Calculated properties

Formula & Symmetry & System & Method & Remark & d(C–O) in the lowest-energy structure found [Å] \\
\hline
cubic nickel monoaluminide (NiAl) & No. 221 & carbon-oxygen complex with each atom occupying its own nickel vacancy in an off-centre position, structure type: CsCl, supercell size: 108 sites & r²SCAN & the two sharing one site, which wasn't tried, may be lower & 2.73 \\